Formula  System  Theory  Remark  Core-level Au 4f binding-energy shift (relative to Au on Si's site at charge -3) [eV]
4H-silicon carbide  Au interstitial, 4H polytype, charge -1, on the Si site with 4 C at 1.88 to 1.89 Å, atom: Au with 4 C at 2.05 to 2.49 Å and 1 Si at 2.27 Å, part of the defect  PBEsol ΔSCF on r2SCAN geometries  such values missed their lab check, which had only other elements; the frozen core may make Au's shifts too large  1.98